At the r²SCAN with spin–orbit coupling level, Cs2LiVS4 (Fddd) shows a spin splitting of the valence band of 0.00 meV, a linear-in-k valence-band spin-splitting parameter of 0.00 eV Å, a spin splitting of the conduction band of 0.00 meV and a k-linear conduction-band spin-splitting coefficient of 0.00 eV Å.
At the r²SCAN with spin–orbit coupling level, Ba2Sr2CaTi5O15 (Pm) shows a spin splitting of the valence band of 0.00 meV and a spin splitting of the conduction band of 0.00 meV.
At the r²SCAN with spin–orbit coupling level, RhAsTe (P213) shows a spin splitting of the valence band of 65 meV and a spin splitting of the conduction band of 39 meV.
At the r²SCAN with spin–orbit coupling level, Cs3GaGe2O7 (C2/c) shows a spin splitting of the valence band of 0.00 meV, a linear-in-k valence-band spin-splitting parameter of 0.00 eV Å, a spin splitting of the conduction band of 0.00 meV and a k-linear conduction-band spin-splitting coefficient of 0.00 eV Å.
According to r²SCAN with spin–orbit coupling, CaLaF5 (C2/c) has a spin splitting of the valence band of 0.00 meV, a linear-in-k valence-band spin-splitting parameter of 0.00 eV Å, a spin splitting of the conduction band of 0.00 meV and a k-linear conduction-band spin-splitting coefficient of 0.00 eV Å.
According to r²SCAN with spin–orbit coupling, ScIn3S6 (P2_1/m) has a spin splitting of the valence band of 0.00 meV, a linear-in-k valence-band spin-splitting parameter of 0.00 eV Å, a spin splitting of the conduction band of 0.00 meV and a k-linear conduction-band spin-splitting coefficient of 0.00 eV Å.
According to r²SCAN with spin–orbit coupling, LiAlSi2O6 (P21/c) has a spin splitting of the valence band of 0.00 meV, a linear-in-k valence-band spin-splitting parameter of 0.00 eV Å, a spin splitting of the conduction band of 0.00 meV and a k-linear conduction-band spin-splitting coefficient of 0.00 eV Å.
According to r²SCAN with spin–orbit coupling, TiO(SeO4) (C2/c) has a spin splitting of the valence band of 0.00 meV, a linear-in-k valence-band spin-splitting parameter of 0.00 eV Å, a spin splitting of the conduction band of 0.00 meV and a k-linear conduction-band spin-splitting coefficient of 0.00 eV Å.
According to r²SCAN with spin–orbit coupling, K3TeS2 (P-62m) has a spin splitting of the valence band of 0.00 meV and a spin splitting of the conduction band of 0.00 meV.
At the r²SCAN with spin–orbit coupling level, C18H48GeSi4 (R3) shows a spin splitting of the valence band of 16 meV and a spin splitting of the conduction band of 0.00 meV.
At the r²SCAN with spin–orbit coupling level, C4H5ClN2O4 (P2_1/c) shows a spin splitting of the valence band of 0.00 meV, a linear-in-k valence-band spin-splitting parameter of 0.00 eV Å, a spin splitting of the conduction band of 0.00 meV and a k-linear conduction-band spin-splitting coefficient of 0.00 eV Å.
At the r²SCAN with spin–orbit coupling level, C10H10N2O4 (P21/c) shows a spin splitting of the valence band of 0.00 meV, a linear-in-k valence-band spin-splitting parameter of 0.00 eV Å, a spin splitting of the conduction band of 0.00 meV and a k-linear conduction-band spin-splitting coefficient of 0.00 eV Å.
At the r²SCAN with spin–orbit coupling level, NaSnICl2 (P2_1/m) shows a spin splitting of the valence band of 0.00 meV, a linear-in-k valence-band spin-splitting parameter of 0.00 eV Å, a spin splitting of the conduction band of 0.00 meV and a k-linear conduction-band spin-splitting coefficient of 0.00 eV Å.
At the r²SCAN with spin–orbit coupling level, C2H2BClF3N (P-1) shows a spin splitting of the valence band of 0.00 meV, a linear-in-k valence-band spin-splitting parameter of 0.00 eV Å, a spin splitting of the conduction band of 0.00 meV and a k-linear conduction-band spin-splitting coefficient of 0.00 eV Å.
According to r²SCAN with spin–orbit coupling, C12H13O9Rb (P-1) has a spin splitting of the valence band of 0.00 meV, a linear-in-k valence-band spin-splitting parameter of 0.00 eV Å, a spin splitting of the conduction band of 0.00 meV and a k-linear conduction-band spin-splitting coefficient of 0.00 eV Å.
According to r²SCAN with spin–orbit coupling, LiAuC2 (P-6m2) has a spin splitting of the valence band of 0.00 meV and a spin splitting of the conduction band of 0.00 meV.
At the r²SCAN with spin–orbit coupling level, K2BaMo2O8 (R-3m) shows a spin splitting of the valence band of 0.00 meV, a linear-in-k valence-band spin-splitting parameter of 0.00 eV Å, a spin splitting of the conduction band of 0.00 meV and a k-linear conduction-band spin-splitting coefficient of 0.00 eV Å.
At the r²SCAN with spin–orbit coupling level, Tl2PdBr3Cl (Amm2) shows a spin splitting of the valence band of 0.00 meV and a spin splitting of the conduction band of 0.00 meV.
According to r²SCAN with spin–orbit coupling, LaMgB5O10 (P2_1/c) has a spin splitting of the valence band of 0.00 meV, a linear-in-k valence-band spin-splitting parameter of 0.00 eV Å, a spin splitting of the conduction band of 0.00 meV and a k-linear conduction-band spin-splitting coefficient of 0.00 eV Å.
According to r²SCAN with spin–orbit coupling, KH2PO4 (P2/c) has a spin splitting of the valence band of 0.00 meV, a linear-in-k valence-band spin-splitting parameter of 0.00 eV Å, a spin splitting of the conduction band of 0.00 meV and a k-linear conduction-band spin-splitting coefficient of 0.00 eV Å.
According to r²SCAN with spin–orbit coupling, CsLa(SO4)2 (P2_1/c) has a spin splitting of the valence band of 0.00 meV, a linear-in-k valence-band spin-splitting parameter of 0.00 eV Å, a spin splitting of the conduction band of 0.00 meV and a k-linear conduction-band spin-splitting coefficient of 0.00 eV Å.
According to r²SCAN with spin–orbit coupling, TlRhF4 (C2/c) has a spin splitting of the valence band of 0.00 meV, a linear-in-k valence-band spin-splitting parameter of 0.00 eV Å, a spin splitting of the conduction band of 0.00 meV and a k-linear conduction-band spin-splitting coefficient of 0.00 eV Å.
According to r²SCAN with spin–orbit coupling, RbInTe2 (I4/mcm) has a spin splitting of the valence band of 0.00 meV, a linear-in-k valence-band spin-splitting parameter of 0.00 eV Å, a spin splitting of the conduction band of 0.00 meV and a k-linear conduction-band spin-splitting coefficient of 0.00 eV Å.
At the r²SCAN with spin–orbit coupling level, C4H12Cl3CuN2 (C2/c) shows a spin splitting of the valence band of 0.00 meV, a linear-in-k valence-band spin-splitting parameter of 0.00 eV Å, a spin splitting of the conduction band of 0.00 meV and a k-linear conduction-band spin-splitting coefficient of 0.00 eV Å.